DFT results

crystal	symmetry	method	lowest zone-center optical phonon frequency (negative if imaginary) [1/cm]
Rb3CoH6	Fm-3m	MACE-MPA-0 (machine-learned potential)	79.17
Ti4Ta4W3	C2/m	EAM (force field)	41.16
Fe7Co	P-6m2	EAM (force field)	38.06
KSnH	P2_1/m	DFT-PBEsol	71.72